When In5ZnSr6 (space group Cmmm) is calculated with DFT (r2SCAN), the n(Zn 3d) per atom summed over filled states is 10, the E_F-referenced center of mass of the occupied Zn 3d partial DOS is -7.20 eV, the n(In 5s) per atom summed over filled states is 1.6, the E_F-referenced center of mass of the occupied In 5s partial DOS is -5.15 eV, the n(In 5p) per atom summed over filled states is 2.8 and the E_F-referenced center of mass of the occupied In 5p partial DOS is -1.18 eV.
We ran DFT (r2SCAN) on Ru3Co3Y2B4 (space group P2/m) and found that its calculated band-gap energy is 0.00 eV.